Calculated properties

[HSE12] (010) CaV2O6 surface [C2/c], d_slab = 9.8 Å (remark: doubtful: it includes the strain energy of another functional's geometry): E_surf = 0.47 J m⁻²
[DFT (PBEsol)] (100) Pd5Au2Sb surface [I4/mmm], d_slab = 4.1 Å: E_surf = 1.50 J m⁻²